Simulation summary

LiScZr₂N₄ (R3̄m), neutral missing N atom by r²SCAN => vacancy-induced change in total magnetic moment 0.00 μB
BiReO₄ (Cmcm), neutral missing O atom by r²SCAN => vacancy-induced change in total magnetic moment 0.00 μB
CdAlAsTe (Pmn2₁), neutral missing Cd atom by r²SCAN => vacancy-induced change in total magnetic moment 1 μB
BaBe4SnO7 (P63mc), neutral O vacancy by r2SCAN+rVV10 => vacancy-induced change in total magnetic moment 0.00 μB
CdAl2GeAs4 (I-4), neutral Cd vacancy by r2SCAN+rVV10 => vacancy-induced change in total magnetic moment 0.00 μB
KBa₃Ir₆O₁₉ (R3), neutral missing O atom by r²SCAN => vacancy-induced change in total magnetic moment 0.41 μB
W₄CoIr₃ (Pmm2), neutral missing Co atom by r²SCAN => vacancy-induced change in total magnetic moment 0.89 μB
Cs₂CrO₄ (Pnma), neutral missing O atom by r2SCAN+U => vacancy-induced change in total magnetic moment 0.00 μB
CsAsO₃ (P2₁/c), neutral missing O atom by r2SCAN+rVV10 => vacancy-induced change in total magnetic moment 0.00 μB
ThMo₆Se₈ (R3̄), neutral missing Se atom by r²SCAN => vacancy-induced change in total magnetic moment 0.00 μB
SrLa3CoTi3O12 (P1), neutral O vacancy by r²SCAN => vacancy-induced change in total magnetic moment -2.17 μB
Fe2TaSi (Fm-3m), neutral Fe vacancy by r²SCAN => vacancy-induced change in total magnetic moment 2.11 μB
Na4Li3Ag2Mg3Te8 (P1), neutral Na vacancy by r²SCAN => vacancy-induced change in total magnetic moment 0.00 μB
ZnHfZrN3 (R3m), neutral Zn vacancy by r²SCAN => vacancy-induced change in total magnetic moment 0.00 μB
Hf₃AuGa (Pmn2₁), neutral missing Ga atom by r²SCAN => vacancy-induced change in total magnetic moment 0.00 μB
A15 Nb3Pt (Pm-3n), neutral Nb vacancy by r²SCAN => vacancy-induced change in total magnetic moment 0.00 μB
ZrAs2O7 (P21), neutral O vacancy by r²SCAN => vacancy-induced change in total magnetic moment 0.00 μB
NaBiS₂ (C2/c), neutral missing Bi atom by r²SCAN => vacancy-induced change in total magnetic moment 0.97 μB
Ni₅MnO₆ (P3̄m1), neutral missing Ni atom by r2SCAN+U => vacancy-induced change in total magnetic moment 0.00 μB
Ir15Ga16 (R-3m), neutral Ir vacancy by r²SCAN => vacancy-induced change in total magnetic moment 0.00 μB
ZrAl₄C₄ (P3̄m1), neutral missing Al atom by r²SCAN => vacancy-induced change in total magnetic moment 0.00 μB
HfTaN₃ (Ibca), neutral missing N atom by r²SCAN => vacancy-induced change in total magnetic moment 0.00 μB
Ca₄As₂Se (R3̄m), neutral missing Se atom by r²SCAN => vacancy-induced change in total magnetic moment 0.00 μB
Li₂HfN₂ (P3̄m1), neutral missing N atom by r2SCAN+D4 => vacancy-induced change in total magnetic moment 0.00 μB
ordered Ba₀.₂Ca₀.₈Te (R3̄m), neutral missing Te atom by r2SCAN+rVV10 => vacancy-induced change in total magnetic moment 0.93 μB
LiAl5Te4 (I-4), neutral Li vacancy by r2SCAN+rVV10 => vacancy-induced change in total magnetic moment 0.00 μB
Lu2ZnSe4 (P-3m1), neutral Se vacancy by r2SCAN+rVV10 => vacancy-induced change in total magnetic moment 0.00 μB
YMnTi₂O₆ (P4₂/nmc), neutral missing O atom by r²SCAN => vacancy-induced change in total magnetic moment 0.04 μB
perovskite Mn₂FeSbO₆, neutral missing O atom by r2SCAN+U => vacancy-induced change in total magnetic moment 0.00 μB
Zr₅Pt₂Cu₃In₃Sn₂ (C2), neutral missing Cu atom by r2SCAN+rVV10 => vacancy-induced change in total magnetic moment 0.00 μB
Cs₂AgBr₃ (Pnma), neutral missing Br atom by r2SCAN+rVV10 => vacancy-induced change in total magnetic moment 1 μB
KNaZn₂H₂Te₂ (P2₁/m), neutral missing Zn atom by r2SCAN+rVV10 => vacancy-induced change in total magnetic moment 0.00 μB